Simulation summary

a free-standing (101) film of 5 cation layers cut from tetragonal (P42/nmc) Hf0.5Zr0.5O2, indexed on a 3.6 × 3.6 × 5.2 Å cell, Hf and Zr in alternate planes, with 1 × (3 O replaced by 2 N) on each face per 45 Å² cell | r2SCAN+rVV10 (remark: not checked against measurements; it may have no barrier to the lower form; only metastable) | mean bond length of N bound to 4 cations (inside the film) 2.20 Å | mean Bader charge of N bound to 4 cations (inside the film) -1.71 e
substrate-free film of 12 cation planes cut parallel to (110) from a halite-type AlN crystal (Fm-3m), bare surfaces | r2SCAN+rVV10 (remark: not checked against measurements) | mean surface M–(μ_4-N) bond distance 1.97 angstrom | avg. Bader charge of surface N (CN = 4) -2.27 e
substrate-free film of 5 cation planes cut parallel to (110) from a halite-type GaN crystal (Fm-3m), bare surfaces | r2SCAN+rVV10 (remark: not checked against measurements; it may have no barrier to the lower form; only metastable) | mean surface M–(μ_4-N) bond distance 2.05 angstrom | avg. Bader charge of surface N (CN = 4) -1.44 e
a free-standing (001) film of 6 cation layers cut from polar orthorhombic (Pca21) HfO2, polar axis c, with 1 × (O replaced by N on the positive face and H⁺ added on the negative face) per 26 Å² cell | r2SCAN+rVV10 (remark: not checked against measurements) | mean bond length of N bound to 4 cations (inside the film) 2.13 Å | mean Bader charge of N bound to 4 cations (inside the film) -1.64 e
unsupported (001) nanosheet comprising 6 cationic layers of orthorhombic Pca21-ZrO$_{2}$, polar axis [001], 2 × (O → NH) per side per 27 Å², surfaces named by the polarization before relaxation | r2SCAN+rVV10 (remark: not checked against measurements; the film left that phase as it relaxed, and what it became depends on the search) | average metal–nitrogen bond distance for N bonded to 4 cations at the positively poled surface 2.20 angstrom | mean Bader charge of 4-coordinate nitrogen at the positively polarised face -1.69 e | average M–(μ_2-NH$_{2}$) bond length at the P+ surface 2.36 angstrom | average Bader charge of NH$_{2}$ coordinated to 2 cations on the positively polarized surface -0.68 e | average metal–oxygen bond distance for O bonded to 2 cations at the positively poled surface 2.03 angstrom | mean Bader charge of 2-coordinate oxygen at the positively polarised face -1.29 e